Simulation summary

* BaHBr [P4/nmm], free carriers (electrons): HSE06+SOC thermoelectric power at 900 K and a carrier density of 1e+18 cm⁻³ -553 μV K⁻¹, thermoelectric power at 900 K and a carrier density of 1e+19 cm⁻³ -356 μV K⁻¹, thermoelectric power at 900 K and a carrier density of 1e+20 cm⁻³ -171 μV K⁻¹
* Al2AsP [P-4m2], hole carriers: HSE06+SOC thermoelectric power at 900 K and a carrier density of 1e+18 cm⁻³ 706 μV K⁻¹, thermoelectric power at 900 K and a carrier density of 1e+19 cm⁻³ 508 μV K⁻¹, thermoelectric power at 900 K and a carrier density of 1e+20 cm⁻³ 314 μV K⁻¹, thermoelectric power at 900 K and a carrier density of 1e+21 cm⁻³ 146 μV K⁻¹
* Sr(OH)Cl [P63mc], electrons: r2SCAN+SOC thermoelectric power at 900 K and a carrier density of 1e+18 cm⁻³ -525 μV K⁻¹, thermoelectric power at 900 K and a carrier density of 1e+19 cm⁻³ -329 μV K⁻¹, thermoelectric power at 900 K and a carrier density of 1e+20 cm⁻³ -150 μV K⁻¹
* AgAlSiO4 [I-4], free carriers (electrons): r2SCAN+SOC thermoelectric power at 900 K and a carrier density of 1e+18 cm⁻³ -539 μV K⁻¹, thermoelectric power at 900 K and a carrier density of 1e+19 cm⁻³ -342 μV K⁻¹, thermoelectric power at 900 K and a carrier density of 1e+20 cm⁻³ -160 μV K⁻¹
* BaSrAg2P2 [P-3m1], holes: r2SCAN+SOC (remark: The undoped crystal's own electrons and holes change the coefficient by 10 μV/K or more up to 10¹⁹ per cm³ at 600 K and up to 10¹⁹ at 900 K, and the second set's often at heavier doping and lower temperature too. Those values hang on the gap, and on giving electrons and holes the same relaxation time. r2SCAN usually makes a gap too narrow. HSE06 gives these bands a gap of 0.72 eV) thermoelectric power at 900 K and a carrier density of 1e+18 cm⁻³ 141 μV K⁻¹, thermoelectric power at 900 K and a carrier density of 1e+19 cm⁻³ 196 μV K⁻¹, thermoelectric power at 900 K and a carrier density of 1e+20 cm⁻³ 156 μV K⁻¹
* m-MgB12C2, free carriers (electrons): r2SCAN+SOC thermoelectric power at 900 K and a carrier density of 1e+18 cm⁻³ -637 μV K⁻¹, thermoelectric power at 900 K and a carrier density of 1e+19 cm⁻³ -441 μV K⁻¹, thermoelectric power at 900 K and a carrier density of 1e+20 cm⁻³ -263 μV K⁻¹, thermoelectric power at 900 K and a carrier density of 1e+21 cm⁻³ -122 μV K⁻¹
* Ba2TeSe2 [I4/mmm], holes: HSE06+SOC thermoelectric power at 900 K and a carrier density of 1e+18 cm⁻³ 723 μV K⁻¹, thermoelectric power at 900 K and a carrier density of 1e+19 cm⁻³ 525 μV K⁻¹, thermoelectric power at 900 K and a carrier density of 1e+20 cm⁻³ 328 μV K⁻¹, thermoelectric power at 900 K and a carrier density of 1e+21 cm⁻³ 136 μV K⁻¹
* Ga3BN4 [Cm], holes: r2SCAN+SOC thermoelectric power at 900 K and a carrier density of 1e+18 cm⁻³ 694 μV K⁻¹, thermoelectric power at 900 K and a carrier density of 1e+19 cm⁻³ 496 μV K⁻¹, thermoelectric power at 900 K and a carrier density of 1e+20 cm⁻³ 306 μV K⁻¹, thermoelectric power at 900 K and a carrier density of 1e+21 cm⁻³ 167 μV K⁻¹
* Mg5ZnN4 [Pmmn], electrons: HSE06+SOC thermoelectric power at 900 K and a carrier density of 1e+18 cm⁻³ -432 μV K⁻¹, thermoelectric power at 900 K and a carrier density of 1e+19 cm⁻³ -239 μV K⁻¹, thermoelectric power at 900 K and a carrier density of 1e+20 cm⁻³ -88 μV K⁻¹
* FeSbSe [P2_1/c], hole carriers: r2SCAN+SOC (remark: The undoped crystal's own electrons and holes change the coefficient by 10 μV/K or more up to 10¹⁹ per cm³ at 600 K and up to 10²⁰ at 900 K, and the second set's often at heavier doping and lower temperature too. Those values, of which some even have their sign reversed, hang on the gap, and on giving electrons and holes the same relaxation time. r2SCAN usually makes a gap too narrow) thermoelectric power at 900 K and a carrier density of 1e+18 cm⁻³ -150 μV K⁻¹, thermoelectric power at 900 K and a carrier density of 1e+19 cm⁻³ -58 μV K⁻¹, thermoelectric power at 900 K and a carrier density of 1e+20 cm⁻³ 345 μV K⁻¹, thermoelectric power at 900 K and a carrier density of 1e+21 cm⁻³ 239 μV K⁻¹
* Mg(BF4)2 [C2/m], free carriers (electrons): r2SCAN+SOC thermoelectric power at 900 K and a carrier density of 1e+18 cm⁻³ -577 μV K⁻¹, thermoelectric power at 900 K and a carrier density of 1e+19 cm⁻³ -380 μV K⁻¹, thermoelectric power at 900 K and a carrier density of 1e+20 cm⁻³ -191 μV K⁻¹
* Na2ZnAlF7 weberite, hole carriers: HSE06+SOC thermoelectric power at 900 K and a carrier density of 1e+18 cm⁻³ 764 μV K⁻¹, thermoelectric power at 900 K and a carrier density of 1e+19 cm⁻³ 566 μV K⁻¹, thermoelectric power at 900 K and a carrier density of 1e+20 cm⁻³ 368 μV K⁻¹, thermoelectric power at 900 K and a carrier density of 1e+21 cm⁻³ 168 μV K⁻¹
* LiNb3O8 [Cmcm], electrons: HSE06+SOC thermoelectric power at 900 K and a carrier density of 1e+18 cm⁻³ -685 μV K⁻¹, thermoelectric power at 900 K and a carrier density of 1e+19 cm⁻³ -486 μV K⁻¹, thermoelectric power at 900 K and a carrier density of 1e+20 cm⁻³ -289 μV K⁻¹, thermoelectric power at 900 K and a carrier density of 1e+21 cm⁻³ -99 μV K⁻¹
* ZnTe [P6_422], hole carriers: r2SCAN+SOC (remark: The undoped crystal's own electrons and holes change the coefficient by 10 μV/K or more up to 10¹⁸ per cm³ at 900 K, and the second set's often at heavier doping and lower temperature too. Those values hang on the gap, and on giving electrons and holes the same relaxation time. r2SCAN usually makes a gap too narrow. HSE06 gives these bands a gap of 1.28 eV) thermoelectric power at 900 K and a carrier density of 1e+18 cm⁻³ 534 μV K⁻¹, thermoelectric power at 900 K and a carrier density of 1e+19 cm⁻³ 382 μV K⁻¹, thermoelectric power at 900 K and a carrier density of 1e+20 cm⁻³ 194 μV K⁻¹, thermoelectric power at 900 K and a carrier density of 1e+21 cm⁻³ 58 μV K⁻¹
* C10H6CaN4O4 [I41/amd], holes: r2SCAN+SOC (remark: The holes are so heavy that they may hop rather than move in bands, which the calculation assumes) thermoelectric power at 900 K and a carrier density of 1e+18 cm⁻³ 817 μV K⁻¹, thermoelectric power at 900 K and a carrier density of 1e+19 cm⁻³ 618 μV K⁻¹, thermoelectric power at 900 K and a carrier density of 1e+20 cm⁻³ 420 μV K⁻¹, thermoelectric power at 900 K and a carrier density of 1e+21 cm⁻³ 218 μV K⁻¹
* Y2WO6 [P2/c], hole carriers: HSE06+SOC (remark: The holes are so heavy that they may hop rather than move in bands, which the calculation assumes) thermoelectric power at 900 K and a carrier density of 1e+18 cm⁻³ 846 μV K⁻¹, thermoelectric power at 900 K and a carrier density of 1e+19 cm⁻³ 648 μV K⁻¹, thermoelectric power at 900 K and a carrier density of 1e+20 cm⁻³ 449 μV K⁻¹, thermoelectric power at 900 K and a carrier density of 1e+21 cm⁻³ 252 μV K⁻¹
* AgAlGeTe4 [I-4], hole carriers: r2SCAN+SOC (remark: The undoped crystal's own electrons and holes change the coefficient by 10 μV/K or more up to 10¹⁸ per cm³ at 600 K and up to 10¹⁹ at 900 K, and the second set's often at heavier doping and lower temperature too. Those values hang on the gap, and on giving electrons and holes the same relaxation time. r2SCAN usually makes a gap too narrow. HSE06 gives these bands a gap of 0.88 eV) thermoelectric power at 900 K and a carrier density of 1e+18 cm⁻³ 56 μV K⁻¹, thermoelectric power at 900 K and a carrier density of 1e+19 cm⁻³ 365 μV K⁻¹, thermoelectric power at 900 K and a carrier density of 1e+20 cm⁻³ 256 μV K⁻¹, thermoelectric power at 900 K and a carrier density of 1e+21 cm⁻³ 122 μV K⁻¹
* Hg2CdZnS4 [I-42m], hole carriers: HSE06+SOC thermoelectric power at 900 K and a carrier density of 1e+18 cm⁻³ 719 μV K⁻¹, thermoelectric power at 900 K and a carrier density of 1e+19 cm⁻³ 522 μV K⁻¹, thermoelectric power at 900 K and a carrier density of 1e+20 cm⁻³ 327 μV K⁻¹, thermoelectric power at 900 K and a carrier density of 1e+21 cm⁻³ 152 μV K⁻¹
* zircon-type ScPO4 [I41/amd], electrons: HSE06+SOC thermoelectric power at 900 K and a carrier density of 1e+18 cm⁻³ -873 μV K⁻¹, thermoelectric power at 900 K and a carrier density of 1e+19 cm⁻³ -675 μV K⁻¹, thermoelectric power at 900 K and a carrier density of 1e+20 cm⁻³ -476 μV K⁻¹, thermoelectric power at 900 K and a carrier density of 1e+21 cm⁻³ -276 μV K⁻¹
* Ag2GeTeO6 [R3], hole carriers: HSE06+SOC thermoelectric power at 900 K and a carrier density of 1e+18 cm⁻³ 832 μV K⁻¹, thermoelectric power at 900 K and a carrier density of 1e+19 cm⁻³ 634 μV K⁻¹, thermoelectric power at 900 K and a carrier density of 1e+20 cm⁻³ 435 μV K⁻¹, thermoelectric power at 900 K and a carrier density of 1e+21 cm⁻³ 237 μV K⁻¹
* rock-salt SnS, free carriers (electrons): HSE06+SOC thermoelectric power at 900 K and a carrier density of 1e+18 cm⁻³ -16 μV K⁻¹, thermoelectric power at 900 K and a carrier density of 1e+19 cm⁻³ -41 μV K⁻¹, thermoelectric power at 900 K and a carrier density of 1e+20 cm⁻³ -142 μV K⁻¹, thermoelectric power at 900 K and a carrier density of 1e+21 cm⁻³ -75 μV K⁻¹
* SrAs2O6 [P6_3/mcm], free carriers (electrons): r2SCAN+SOC thermoelectric power at 900 K and a carrier density of 1e+18 cm⁻³ -548 μV K⁻¹, thermoelectric power at 900 K and a carrier density of 1e+19 cm⁻³ -351 μV K⁻¹, thermoelectric power at 900 K and a carrier density of 1e+20 cm⁻³ -169 μV K⁻¹
* SnGe3O8 [Immm], free carriers (electrons): r2SCAN+SOC thermoelectric power at 900 K and a carrier density of 1e+18 cm⁻³ -458 μV K⁻¹, thermoelectric power at 900 K and a carrier density of 1e+19 cm⁻³ -265 μV K⁻¹, thermoelectric power at 900 K and a carrier density of 1e+20 cm⁻³ -102 μV K⁻¹
* AgBiIn4S8 [R3m], hole carriers: HSE06+SOC thermoelectric power at 900 K and a carrier density of 1e+18 cm⁻³ -193 μV K⁻¹, thermoelectric power at 900 K and a carrier density of 1e+19 cm⁻³ 382 μV K⁻¹, thermoelectric power at 900 K and a carrier density of 1e+20 cm⁻³ 329 μV K⁻¹, thermoelectric power at 900 K and a carrier density of 1e+21 cm⁻³ 123 μV K⁻¹